First-principles data

According to HSE06, CaHgSnSe3 [P-6] has a calculated energy gap of 0.8 eV.

In experiments on In2HgTe4 (phase not stated), the band gap is 0.86 eV (298 K, defect chalcopyrite structure uncertain). At the PBEsol level, In₂HgTe₄ [Aem2] shows a calculated energy gap of 0.3 eV.

At the r2SCAN level, ordered Ta₀.₅Nb₀.₅Ir [P4/mmm] (-0.8% biaxial strain in the (001) plane) shows a calculated energy gap of 0.0 eV.

At the HSE06@PBE level, ordered AlP₀.₈₇₅As₀.₁₂₅ [R3] shows a calculated energy gap of 1.6 eV.

At the HSE06 level, a 2D sheet of lead(II) oxide (-0.5% biaxial strain in its plane) shows a calculated energy gap of 3.4 eV.

At the HSE06@PBE level, In4Al4P4Sb3As [R3m] (+1% biaxial strain in the (0001) plane, other dimensions held) shows a calculated energy gap of 0.7 eV.

At the LDA level, Ga₄Na₉ [Cmcm] (+3% biaxial strain in the (001) plane, other dimensions held) shows a calculated energy gap of 0.0 eV.

In experiments on NaI (Fm-3m), the band gap is 5.8 eV. At the GW (G0W0 from PBE) level, sodium iodide [I4₁/amd] shows a calculated energy gap of 4.6 eV.

At the PBE0@PBE level, MgAs₂O₆ [P4̄2₁m] shows a calculated energy gap of 2.5 eV.

Experimentally, CdF2 (Fm-3m) has a band gap of 8.0 eV (approximate value). At the GW (G0W0 from LDA) level, fluorite cadmium fluoride shows a calculated energy gap of 5.6 eV.

According to PBE+D3(BJ), Sn2SSe3 [P3m1] has a calculated energy gap of 0.5 eV.

When SnO (P4/nmm) is measured, the band gap is 0.7 eV (indirect, optical absorption). According to SCAN, tin monoxide [F4̄3m] has a calculated energy gap of 0.0 eV.